Simulation summary

Pb2Zn3Te5 in R3m, at a pressure of 3 GPa | BEEF-vdW | hole mass (harmonic mean over directions): 0.397 m_e
K2SrCd2Te4 in C2/m | PET-OMat-S (machine-learned potential) | lowest optical phonon at the zone centre (negative if imaginary): 33.05 cm⁻¹